Crystal, Case, Method, Remark, Lower limit of log10 of the uptake-rate ratio Ru(0001)/SiOCH at 250 °C, Lower limit of log10 of the uptake-rate ratio Ru(0001)/SiOCH at 350 °C, "Upper bound for the uptake rate on Ru(0001) relative to that on SiOCH, as log10, at 250 °C", "Upper bound for the uptake rate on Ru(0001) relative to that on SiOCH, as log10, at 350 °C"
bare Ru(0001) against SiOCH (modelled by methylated amorphous SiO2 with 2.8 Si-CH3 and 1.4 OH per nm²), "initial uptake of tricarbonyl(trimethylenemethane)ruthenium after the inhibitor 3-hexyne (100 Pa; a full layer wherever it stays), precursor supplied at 10 Pa", transition-state theory on r2SCAN+rVV10 (no better than guessing on published processes), "this method missed its lab check on sticking probabilities; first steps on ideal surfaces, not a film's selectivity; one patch of a glass that a learned potential made; the limits are for a further step that takes 1 s or no time; the slab may have a lower form; this approach missed its lab check on selectivity; uptake on Ru(0001) is rough; uptake on SiOCH may be too low", -9.1, -7.7, -7.7, -4.4